DFT results

formula, space group, method, bulk modulus K [GPa]
AuZr₂Hf₂C₃, P6₃/mmc, r²SCAN, 190